Within r2SCAN+rVV10//rev-vdW-DF2, Al(CH3CH(CH2)CH3)I adsorbed on Al/Sc-terminated Al3Sc(111) (remark: the same calculation in rev-vdW-DF2 missed its lab check) is found to have an E_f (vs. Al(s), CH4(g), HI(g), H2(g)) of 0.18 eV. ytterbium-doped wurtzite AlN (4.17% of cation sites) (fully relaxed, single Al46Yb2N48 SQS, single domain) was studied in PBEsol (remark: not checked against measurements), where its piezoelectric coefficient e33 equals 1.66 C m⁻², its piezoelectric coefficient e31 equals -0.65 C m⁻², its piezoelectric coefficient e15 equals -0.35 C m⁻² and its effective piezoelectric stress coefficient e31,f of a clamped film equals -1.22 C m⁻². SiCl2I2_ads → SiCl2I_ads + I_ads on silicon-terminated NiSi2(111) was studied in harmonic transition-state theory on RPBE//rev-vdW-DF2 (remark: the reactant is unbound in this method, so this means little), where its decadic logarithm of the forward rate coefficient in s⁻¹ at 200 °C equals 6.3, its decadic logarithm of the forward rate coefficient in s⁻¹ at 300 °C equals 7.4 and its decadic logarithm of the forward rate coefficient in s⁻¹ at 400 °C equals 8.2. Within PBEsol, rutile-type TiO2 with 1 Y and 1 Sb substituted on the Ti sublattice per 8-formula-unit cell (most stable configuration found, fully relaxed, C2/m symmetry, ideal rutile axes, a ≤ b) (remark: not checked against measurements; functionals disagree on whether it's polar; undoped rutile TiO2 comes out much too soft; includes local shifts around the defects) is found to have a polarization estimated from nominal ionic charges of 0.0 μC cm⁻². O2 adsorbed on Si0.5Ge0.5(100)-(2×1), with one Cl on each dimer atom (coverage 0.82 per nm², intact) was studied in ωB97M-V//r2SCAN+rVV10 (remark: not checked against measurements; one random arrangement of the alloy; at best metastable, as a reacted form is lower in r2SCAN+rVV10; a bond of the surface opens), where its energy of adsorption, negative when adsorption is favorable equals -0.90 eV. Within HSE06, titanium replacing gallium in rhombohedral GaInO4Zn [R3m] (ordered structure, +1 charge state) (remark: its small supercell probably lowers the symmetry) is found to have a smallest eigenvalue of the on-site force-constant matrix of Ti of 20.2 eV/Å², an on-site IFC of Ti (intermediate axis) of 31.9 eV/Å² and an on-site force constant of Ti along the stiffest direction of 31.9 eV/Å². Copper replacing niobium in hexagonal NNb [P-6m2] was studied in optB86b-vdW on r2SCAN geometries (remark: not checked against measurements), where its heat of solution of copper (references: bulk Cu and bulk Nb) equals 3.98 eV. Within r2SCAN on r2SCAN+rVV10 geometries, a C atom (in C4H12NSi; bonded to 3 H and C; one of 3 alike) of the adsorbed product of the step O-H* + SiH2(NHtBu)2 → O-SiH2(NHtBu)* + tBuNH2 on hydroxyl-terminated α-Al2O3(0001) at a bridging OH coverage of 15.3 nm⁻² (0.73 nm⁻² coverage) (remark: the product may have lower forms) is found to have a Q_Bader of C (ground state) of 0.01 e, a q_Bader(C) with the core hole (hole charge included) of -1.08 e, a ΔN_Bader of the adsorbate (core-hole state minus ground state, overestimates charge transfer) of 0.09 and a range of initial-state C 1s core-level shifts among like atoms (max − min) of 0.13 eV. Within transition-state theory on ωB97M-V//r2SCAN+rVV10, the ligand transfer F* + BCl3 → Cl* + BFCl2, which hands Cl to the added Hf atom (originally bonded to 6 F) on HfF4(100) with one added HfF4 unit (1.52 nm² cell) (remark: r2SCAN+rVV10 missed its lab check on barriers; a higher saddle may lie on the way) is found to have a log10 of the rate per vacant site in s⁻¹ for barrier crossing from the gas phase, 1 Torr and 150 °C of 4.3, a log10 of the rate per vacant site in s⁻¹ for barrier crossing from the gas phase, 1 Torr and 250 °C of 3.6, a log10 of the rate per vacant site in s⁻¹ for barrier crossing from the gas phase, 1 Torr and 350 °C of 3.2, a log10 k_ads→TS (s⁻¹) at 150 °C, adsorbed state as reactant of 7.4, a log10 k_ads→TS (s⁻¹) at 250 °C, adsorbed state as reactant of 8.7 and a log10 k_ads→TS (s⁻¹) at 350 °C, adsorbed state as reactant of 9.6. Within HSE06 (relaxed in HSE06), interstitial H in amorphous In-Ga oxide (In:Ga = 1:2) (remark: a learned potential made the glass; not checked against measurements; leaves out levels buried in the valence band; some of its traps are shallow in r2SCAN, and may ionise in a larger cell) is found to have a standard deviation over sites of the filled Kohn-Sham defect level (charge -1, as a hydroxyl beside two trapped electrons) of 0.37 eV. Within r2SCAN-D4//ωB97X-D3(BJ), the gas-phase ion-pair formation e⁻ + Sn(allyl)Me3 → Sn(allyl)Me2⁺ + CH3⁻ + e⁻ (remark: not checked against measurements) is found to have an E_th (thermochemical, 0 K) of 8.92 eV. pseudomorphic Fe on fcc Co(111) was studied in r2SCAN+rVV10 (remark: this method missed its lab check on wetting), where its formation energy per atom of monolayer 1 relative to the unstrained bulk metal (negative = wetting) equals 0.12 eV, its differential formation energy per atom of monolayer 2 (reference: unstrained bulk metal) equals 0.06 eV, its differential formation energy per atom of monolayer 3 (reference: unstrained bulk metal) equals 0.08 eV, its excess surface energy of the monolayer-covered substrate over the bare substrate, bulk-metal reference equals 0.35 J m-2, its E_b(1 ML) = (E_slab + N E_atom − E_ML/slab)/N equals 4.77 eV and its ΔE_bury per atom (first ML beneath one substrate layer) equals -0.11 eV. Within r2SCAN-D4//ωB97X-D3(BJ), the appearance of O⁺ from gaseous TeO2Cl2 under electron impact (co-products: TeOCl2 + 2 e⁻) (remark: not checked against measurements) is found to have an E_th (thermochemical, 0 K) of 15.79 eV. Within PBE0-D3(BJ) on r2SCAN+rVV10 geometries, the reaction Si-Si + H2 → Si-H + H-Si of one molecule with one Si-Si bond in hydrogenated a-Si containing 10 atomic percent hydrogen (represented by H12Si108) (for one 2.33 Å bond taken as typical, between an attacked Si with 4 Si nearest neighbours and a leaving Si with 4, at 89°, 111° and 134° to the bond) (remark: barely checked against measurements; a learned potential made the glass; other bonds change too; probably about 0.2 eV too low, to judge by coupled cluster on molecules) is found to have an energy barrier relative to the most stable pre-reaction complex at the bond of 1.95 eV. Within r2SCAN, an O atom (bonded to 2 In and 1 Ga; 3.33 Å from the defect) at an O vacancy (charge +2; the missing O was bonded to 3 In; nearest metals In at 2.5 Å, In at 2.5 Å, In at 2.5 Å, In at 3.3 Å and Zn at 3.4 Å) in amorphous oxide with a metal composition of In:Ga:Zn = 2:1:2 (remark: such values missed their lab check; a learned potential made the glass; includes a lasting rearrangement of the glass) is found to have a ¹⁷O C_Q of 2.85 MHz and a η (EFG) of 0.88. Within PBEsol, the perovskite modification of SrSnO3 ((111) film at 0% biaxial strain, space group Pnma, pseudocubic axes a ≤ b ≤ c) (remark: not checked against measurements) is found to have an a-axis lattice constant of 4.038 Å, a lattice parameter b of 4.050 Å, a unit-cell dimension c of 4.050 Å, a volume per formula unit of 66.21 Å^3, a mean octahedron–anion–octahedron bond angle of 155.8 deg and a largest cell-angle deviation Δθ_max from 90° of 0.2 deg.